Compound; Space group; Functional; Result
TlInCl2; P4mm; r²SCAN+rVV10; "effective hole mass parallel to the ab plane 2.2 m_0; hole mass parallel to the c-axis 1.2 m_0"
hexagonal Ba3Fe2RhO9; P63mc, No. 186; r²SCAN+U; "effective hole mass parallel to the ab plane 5.2 m_0; hole mass parallel to the c-axis 4.8 m_0"
AgNi2RuO6; R3; r²SCAN+U; "effective hole mass parallel to the ab plane 1.9 m_0; hole mass parallel to the c-axis 1.5 m_0"
monoclinic TlMoF4; C2/c, No. 15; r²SCAN+U; "hole effective mass at 7° from the a axis 2.0 m_0; m_h* along b 6.0 m_0; effective mass of holes at 7° to the ab-plane normal 9.2 m_0"
Rb2ZnF5; P4/mmm; DFT (r2SCAN); "effective hole mass parallel to the ab plane 25 m_0; hole mass parallel to the c-axis 0.81 m_0"
monoclinic Rb3Nd2AcSe6; C2/m, No. 12; r²SCAN+rVV10; "hole mass along the a-axis 0.71 m_0; m_h* along b 0.72 m_0; hole effective mass perpendicular to the ab plane 3.2 m_0"
rhombohedral Na2HfI6; R-3, No. 148; r²SCAN+rVV10; "effective hole mass parallel to the ab plane 1.9 m_0; hole mass parallel to the c-axis 0.39 m_0"
β-Zn2(SeO3)Cl2; -; r²SCAN+rVV10; "hole effective mass along a direction 7° from [101] 2.5 m_0; hole effective mass along a direction 7° from [10−1] 4.5 m_0; m_h* along b 12 m_0"